Computed values

LAK on r2SCAN geometries run on amorphous InZnO_x (In/Zn = 5/1), In atom (bonded to 6 O at 2.12 to 2.34 Å) (the highest in coupling of 3 such), melt-quench model no. 4, without defects (remark: such values missed their lab check, which had only other elements; a learned potential made the glass) finished: ¹¹⁵In nuclear quadrupole coupling constant (C_Q) = 215 MHz
LAK on r2SCAN geometries run on amorphous form of In2O3, In atom (bonded to 4 O at 2.03 to 2.11 Å), melt-quench model no. 7, without defects (remark: such values missed their lab check, which had only other elements; a learned potential made the glass) finished: ¹¹⁵In nuclear quadrupole coupling constant (C_Q) = -275 MHz
LAK on r2SCAN geometries run on amorphous indium gallium zinc oxide with an atomic ratio of In:Ga:Zn = 3:1:1, In atom (with a share of the trapped electrons; neighbours O at 2.12, 2.16 and 2.25 Å; nearest metal Zn at 2.80 Å; 1.58 Å from the defect) at an O vacancy with one H 2.2 Å away (charge -1; as H on metal; the missing O was bonded to 2 In and 1 Zn; the metals nearest to the vacant site are In at 1.6 Å, Zn at 1.7 Å, In at 2.4 Å, Ga at 3.3 Å and In at 3.5 Å) (remark: such values missed their lab check, which had only other elements; a learned potential made the glass; it may ionize in a larger cell; metals trap two of the electrons, and in HSE06 such forms are almost never as stable as charge +1) finished: ¹¹⁵In nuclear quadrupole coupling constant (C_Q) = -355 MHz, EFG asymmetry parameter η = 0.69
LAK on r2SCAN geometries run on amorphous indium gallium zinc oxide with an atomic ratio of In:Ga:Zn = 3:2:1, In atom (bonded to 5 O; to 6 O without the defect; 2.97 Å from the defect) at an O vacancy with two H 2.1 and 4.1 Å away (charge +2; as one H on metal and a hydroxyl; the missing O was bonded to 1 In and 2 Ga; the metals nearest to the vacant site are Ga at 2.4 Å, In at 2.5 Å, Ga at 2.6 Å, In at 3.2 Å and In at 3.3 Å) (remark: such values missed their lab check, which had only other elements; a learned potential made the glass) finished: ¹¹⁵In nuclear quadrupole coupling constant (C_Q) = 180 MHz
HSE06 on r2SCAN geometries run on amorphous InGaO_x (In/Ga = 1/2), In atom (bonded to 5 O; 3.96 Å from the defect) at an O vacancy holding one H (charge -1; as H on metal; the missing O was bonded to 2 In and 1 Ga; nearest metals Ga at 1.6 Å, In at 2.4 Å, In at 2.5 Å, Ga at 3.2 Å and Ga at 3.4 Å) (remark: such values missed their lab check, which had only other elements; a learned potential made the glass; metals trap two of the electrons, and in HSE06 such forms are almost never as stable as charge +1; includes a lasting rearrangement of the glass) finished: ¹¹⁵In nuclear quadrupole coupling constant (C_Q) = 228 MHz
LAK on r2SCAN geometries run on amorphous InGaO_x (In/Ga = 2/1), In atom (bonded to 6 O; 3.45 Å from the defect) at an O vacancy holding one H (charge +1; as H on metal; the missing O was bonded to 2 In and 1 Ga; nearest metals Ga at 1.9 Å, In at 2.1 Å, In at 2.7 Å, In at 3.3 Å and In at 3.5 Å) (remark: such values missed their lab check, which had only other elements; a learned potential made the glass) finished: ¹¹⁵In nuclear quadrupole coupling constant (C_Q) = -216 MHz
LAK on r2SCAN geometries run on amorphous InGaO_x (In/Ga = 3/1), In atom (bonded to 6 O; 2.99 Å from the defect) at interstitial H (charge +1; as a hydroxyl; nearest metals In at 2.7 Å, In at 2.7 Å, In at 2.8 Å, In at 2.9 Å and In at 3.0 Å) (remark: such values missed their lab check, which had only other elements; a learned potential made the glass; includes a lasting rearrangement of the glass) finished: ¹¹⁵In nuclear quadrupole coupling constant (C_Q) = 310 MHz
r²SCAN run on amorphous indium gallium zinc oxide with an atomic ratio of In:Ga:Zn = 5:1:3, In atom (bonded to 5 O; 3.52 Å from the defect) at an O vacancy (charge 0; the missing O was bonded to 2 In and 2 Zn; nearest metals Zn at 1.5 Å, In at 1.9 Å, In at 2.0 Å, Zn at 2.9 Å and Zn at 3.5 Å) (remark: such values missed their lab check, which had only other elements; a learned potential made the glass; the structure isn't a minimum in HSE06; the sign means little, as η is near 1) finished: ¹¹⁵In nuclear quadrupole coupling constant (C_Q) = -147 MHz, EFG asymmetry parameter η = 0.97
LAK on r2SCAN geometries run on amorphous indium gallium zinc oxide with an atomic ratio of In:Ga:Zn = 10:1:1, In atom (bonded to 6 O; 3.81 Å from the defect) at interstitial H (charge +1; as a hydroxyl; nearest metals In at 2.4 Å, In at 2.6 Å, In at 2.7 Å, In at 2.8 Å and In at 3.1 Å) (remark: such values missed their lab check, which had only other elements; a learned potential made the glass; the sign means little, as η is near 1) finished: ¹¹⁵In nuclear quadrupole coupling constant (C_Q) = 210 MHz
r²SCAN run on amorphous InZnO_x (In/Zn = 1/1), In atom (bonded to 5 O; to 6 O without the defect; 1.86 Å from the defect) at an O vacancy with one H 3.4 Å away (charge -1; as H on metal; the missing O was bonded to 3 In and 1 Zn; the metals nearest to the vacant site are Zn at 1.6 Å, In at 1.9 Å, In at 1.9 Å, In at 2.8 Å and In at 3.4 Å) (remark: such values missed their lab check, which had only other elements; a learned potential made the glass; it may ionize in a larger cell; metals trap two of the electrons, and in HSE06 such forms are almost never as stable as charge +1) finished: ¹¹⁵In nuclear quadrupole coupling constant (C_Q) = -162 MHz, EFG asymmetry parameter η = 0.46
r2SCAN with semicore states run on amorphous indium gallium zinc oxide with an atomic ratio of In:Ga:Zn = 2:3:1, In atom (bonded to 6 O at 2.04 to 2.40 Å), melt-quench model no. 3, without defects (remark: such values missed their lab check, which had only other elements; a learned potential made the glass) finished: ¹¹⁵In nuclear quadrupole coupling constant (C_Q) = 248 MHz
LAK on r2SCAN geometries run on amorphous InZnO_x (In/Zn = 2/1), In atom (bonded to 5 O at 2.09 to 2.25 Å), melt-quench model no. 6, without defects (remark: such values missed their lab check, which had only other elements; a learned potential made the glass) finished: ¹¹⁵In nuclear quadrupole coupling constant (C_Q) = -218 MHz
HSE06 on r2SCAN geometries run on amorphous InZnO_x (In/Zn = 1/3), In atom (with a share of the trapped electrons; neighbours O at 2.12, 2.16 and 2.18 Å; H at 2.01 Å; nearest metal Zn at 2.68 Å; 1.53 Å from the defect) at an O vacancy holding one H (charge -1; as H on metal; the missing O was bonded to 1 In and 3 Zn; nearest metals In at 1.5 Å, Zn at 1.8 Å, Zn at 1.9 Å, Zn at 2.2 Å and In at 3.3 Å) (remark: such values missed their lab check, which had only other elements; a learned potential made the glass; it may ionize in a larger cell; metals trap two of the electrons, and in HSE06 such forms are almost never as stable as charge +1) finished: ¹¹⁵In nuclear quadrupole coupling constant (C_Q) = 83 MHz, EFG asymmetry parameter η = 0.40
HSE06 on r2SCAN geometries run on amorphous InGaO_x (In/Ga = 1/5), In atom (bonded to 5 O; 3.40 Å from the defect) at an O vacancy with one H 3.0 Å away (charge -1; as H on metal; the missing O was bonded to 3 Ga; the metals nearest to the vacant site are Ga at 1.4 Å, Ga at 1.7 Å, Ga at 2.2 Å, Ga at 3.5 Å and Ga at 3.5 Å) (remark: such values missed their lab check, which had only other elements; a learned potential made the glass; metals trap two of the electrons, and in HSE06 such forms are almost never as stable as charge +1; includes a lasting rearrangement of the glass) finished: ¹¹⁵In nuclear quadrupole coupling constant (C_Q) = 166 MHz
r²SCAN run on amorphous InGaO_x (In/Ga = 1/1), In atom (bonded to 5 O; 3.44 Å from the defect) at interstitial H (charge -1; as a hydroxyl; nearest metals Ga at 2.4 Å, In at 2.7 Å, In at 2.8 Å, Ga at 3.0 Å and Ga at 3.1 Å) (remark: such values missed their lab check, which had only other elements; a learned potential made the glass; it may ionize in a larger cell; metals trap two of the electrons, and in HSE06 such forms are almost never as stable as charge +1) finished: ¹¹⁵In nuclear quadrupole coupling constant (C_Q) = 171 MHz, EFG asymmetry parameter η = 0.07
HSE06 on r2SCAN geometries run on amorphous indium gallium zinc oxide with an atomic ratio of In:Ga:Zn = 1:2:1, In atom (neighbours O at 2.08, 2.16, 2.21, 2.25 and 2.33 Å; nearest metal Zn at 2.99 Å; 2.83 Å from the defect) at interstitial H (charge +1; as a hydroxyl; nearest metals Ga at 2.5 Å, Zn at 2.5 Å, Zn at 2.6 Å, In at 2.8 Å and Ga at 3.0 Å) (remark: such values missed their lab check, which had only other elements; a learned potential made the glass) finished: ¹¹⁵In nuclear quadrupole coupling constant (C_Q) = -244 MHz, EFG asymmetry parameter η = 0.19